Cu4SiP8 in I41/a, #88, (100) surface, terminated by P over Cu | r2SCAN | filled surface states above valence top 0.26 eV | empty surface states below conduction bottom 0.70 eV | tensile surface stress averaged over directions 0.3 N/m
La3Ta2N5Se2 in I4/mmm, #139, (101) surface, terminated by half a plane of La over N | r2SCAN | outer atoms move out from slab middle (La) -0.48 Å